* ScGa$_4$N$_5$ (space group I4/m, No. 87): r²SCAN (remark: without LO-TO splitting) highest optical phonon frequency at Γ 659 cm^-1
* Zr$_3$In (space group P6$_3$/mmc, No. 194), on the lattice of Ti3In: r²SCAN average nearest-neighbor distance 2.909 angstrom, mean distance between the zirconium site and the 12 closest atoms 2.943 angstrom